DFT results

Q: What does r²SCAN give for SrSc4Al5 [P4/mmm, tetragonal]?
A: The field gradient Vzz (Sr) is -4.53 ×10²¹ V/m², the field gradient's asymmetry (Sr) is 0.00, the quadrupole coupling size (Sr) is 33.4 MHz and the highest NQR line (Sr) is 5.57 MHz.